DFT results

Formula, System, Theory, Remark, "Energy of removal at the most favourable site found, using surface ligands where any are needed [eV]"
"H-terminated Ge(111) surface, one H atop each top Ge atom, after Br substitution of 7.2 H nm⁻²", "removal of one surface atom as GeBr2(g), 1.25 nm² cell", r2SCAN+rVV10, not checked against measurements; an upper bound, 3.94
initially pristine α-Al2O3(0001) with HF adsorbed at 2.9 nm⁻², "removal of one surface atom as H2O(g), 1.37 nm² cell", rev-vdW-DF2//r2SCAN+rVV10, not checked against measurements; an upper bound, 2.63
Si0.5Ge0.5(100) p(2×2) buckled-dimer surface with 6.5 H atoms nm⁻² adsorbed on the initially clean surface, "removal of one surface atom as SiH(g), 1.23 nm² cell", RPBE//r2SCAN+rVV10, not checked against measurements; an upper bound; one random arrangement of the alloy, 5.22
"initially bare Si(111), with adatoms and rest atoms (2×2), after adsorbing 2.6 F per nm²", "removal of one surface atom as SiF2(g), 1.53 nm² cell", HSE06//r2SCAN+rVV10, "not checked against measurements; a rebuilt layer, which a real surface needn't reach; an upper bound", 3.81
"fluorinated anatase TiO2 (001) surface bearing 4.7 terminal F/nm², after 2.3 O/nm² were each substituted by 2 F", "removal of one surface atom as TiF4(g), 1.28 nm² cell", r2SCAN+rVV10, "not checked against measurements; a rebuilt layer, which a real surface needn't reach; an upper bound", 4.98
"F-covered Cu(100) at a coverage of 15.8 F atoms/nm², starting from the clean surface", "removal of one surface atom as Cu(g), 1.01 nm² cell", r2SCAN+rVV10, "not checked against measurements; a rebuilt layer, which a real surface needn't reach; an upper bound", 3.98
"O-covered ZrN(100) at a coverage of 14.3 O atoms/nm², starting from the clean surface", "removal of one surface atom as ZrO2(g), 0.84 nm² cell", r2SCAN+rVV10, "not checked against measurements; a rebuilt layer, which a real surface needn't reach; an upper bound; the slab may be too thin", 9.02
"Br-covered Rh(111) at a coverage of 4.0 Br atoms/nm², starting from the clean surface", "removal of one surface atom as Rh(g), 0.75 nm² cell", rev-vdW-DF2//r2SCAN+rVV10, not checked against measurements; an upper bound; r2SCAN+rVV10's magnetism here may be an artefact, 7.19
"F-substituted SrO-terminated tetragonal SrTiO3(001), initially bare, with 7.4 O per nm² each swapped for 2 F", "removal of one surface atom as SrF2(g), 1.21 nm² cell", rev-vdW-DF2//r2SCAN+rVV10, "not checked against measurements; a rebuilt layer, which a real surface needn't reach; an upper bound", 4.13
"H-passivated 4H-SiC(0001), one H per surface Si, after H→Br exchange of 9.2 atoms per nm²", "removal of one surface atom as SiBr(g), 0.98 nm² cell", r2SCAN+rVV10, "not checked against measurements; a rebuilt layer, which a real surface needn't reach; an upper bound; on the hexagonally stacked one of this polytype's two terraces", 6.84
"O-covered Ag(111) at a coverage of 20.8 O atoms/nm², starting from the clean surface", "removal of one surface atom as Ag(g), 0.86 nm² cell", rev-vdW-DF2//r2SCAN+rVV10, "not checked against measurements; a rebuilt layer, which a real surface needn't reach; an upper bound; the slab may be too thin", 2.85